An O atom (bonded to 1 Ga and 3 Zn; 3.83 Å from the defect) at an O vacancy holding one H (charge -1; as H on metal; the missing O was bonded to 2 In, 1 Ga and 1 Zn; nearest metals In at 1.8 Å, Zn at 1.9 Å, Ga at 2.3 Å, In at 2.6 Å and Zn at 3.0 Å) in amorphous InGaZnO4 was studied in LAK on r2SCAN geometries (remark: such values missed their lab check; a learned potential made the glass; it may ionize in a larger cell; metals trap two of the electrons, and in HSE06 such forms are almost never as stable as charge +1), where its NQCC C_Q for ¹⁷O equals 4.72 MHz.
RhCp(CO)2 adsorbed on Rh(211) precovered with 7.9 O per nm² (1.78 nm² cell) was studied in RPBE//rev-vdW-DF2 (remark: the same calculation in rev-vdW-DF2 missed its lab check on clean surfaces; the layer rearranges into a higher form than its reference, and a lower one may exist; an adsorbate's ring lies on the surface, and has nearly left its metal; a bond is so stretched that an adsorbate may be little more than its pieces; it may split as it lands), where its change in adsorption energy relative to the clean surface (positive = weaker binding) equals 3.01 eV.